- PtCoGeSi in P21/m: DFT-PBE mean bond length between the Co site and its 8 nearest neighbours 2.465 Å